amorphous InGaZnO4, O atom (bonded to 2 In, 1 Ga and 1 Zn; 3.91 Å from the defect) at interstitial H (charge -1; as a hydroxyl; nearest metals Ga at 2.5 Å, In at 2.6 Å, Zn at 2.8 Å, Zn at 2.9 Å and In at 3.1 Å) | DFT-r2SCAN (remark: such values missed their lab check; a learned potential made the glass; it may ionize in a larger cell; metals trap two of the electrons, and in HSE06 such forms are almost never as stable as charge +1) | ¹⁷O QCC (C_Q): 2.64 MHz | electric field gradient asymmetry parameter: 0.33
amorphous mixed oxide of indium, gallium and zinc in the atomic proportions 2:1:1, O atom (bonded to 2 In and 1 Zn at 1.93 to 2.21 Å), defect-free, quenched sample 3 | LAK on r²SCAN geometries (remark: such values missed their lab check; a learned potential made the glass) | ¹⁷O QCC (C_Q): 1.67 MHz
amorphous mixed oxide of indium, gallium and zinc in the atomic proportions 2:1:2, O atom (bonded to 4 In; 3.45 Å from the defect) at an O vacancy (charge 0; the missing O was bonded to 1 In, 1 Ga and 2 Zn; nearest metals Zn at 1.5 Å, Ga at 1.7 Å, In at 1.9 Å, Zn at 2.6 Å and Zn at 3.6 Å) | DFT-r2SCAN (remark: such values missed their lab check; a learned potential made the glass) | ¹⁷O QCC (C_Q): -2.49 MHz | electric field gradient asymmetry parameter: 0.72
amorphous mixed oxide of indium, gallium and zinc in the atomic proportions 1:3:6, O atom (bonded to 3 Zn; 2.94 Å from the defect) at interstitial H (charge -1; as H on metal; nearest metals Zn at 1.6 Å, Ga at 2.4 Å, Zn at 2.8 Å, Zn at 2.9 Å and Zn at 3.0 Å) | DFT-r2SCAN (remark: such values missed their lab check; a learned potential made the glass; usually not the lowest form at this charge) | ¹⁷O QCC (C_Q): 4.54 MHz | electric field gradient asymmetry parameter: 0.74
amorphous indium zinc oxide with an atomic In:Zn ratio of 2:1, O atom (bonded to 4 In; 2.69 Å from the defect) at an O vacancy holding two H (charge +2; as one H on metal and a hydroxyl; the missing O was bonded to 4 In; nearest metals In at 2.1 Å, In at 2.2 Å, In at 2.7 Å, In at 3.1 Å and In at 3.5 Å) | LAK on r²SCAN geometries (remark: such values missed their lab check; a learned potential made the glass) | ¹⁷O QCC (C_Q): -1.95 MHz
amorphous In2O3, O atom (bonded to 3 In at 2.05 to 2.12 Å), defect-free, quenched sample 2 | r²SCAN with semicore states (remark: such values missed their lab check; a learned potential made the glass) | ¹⁷O QCC (C_Q): 5.15 MHz
amorphous mixed oxide of indium, gallium and zinc in the atomic proportions 1:1:4, O atom (bonded to 2 In and 1 Zn at 1.96 to 2.08 Å), defect-free, quenched sample 4 | DFT-r2SCAN (remark: such values missed their lab check; a learned potential made the glass) | ¹⁷O QCC (C_Q): 5.93 MHz | electric field gradient asymmetry parameter: 0.64